Q: What does HSE06 + Boltzmann transport with a constant mean free path give for Zr5NiSb3 (space group P63/mcm) (r2SCAN structure) (remark: the same calculation in r2SCAN missed its lab check; the mean Hall coefficient's sign depends on the scattering that is assumed; so anisotropic that a polycrystal's value can lie far from the mean)?
A: The ordinary RH (B ∥ a, B → 0, 295 K) is 2.76 ×10⁻¹⁰ m³/C, the weak-field ordinary Hall constant at 295 K for a c-axis field (positive if hole-like) is 9.58 ×10⁻¹⁰ m³/C and the directionally averaged low-field Hall coefficient R0 at T = 295 K is 5.03 ×10⁻¹⁰ m³/C.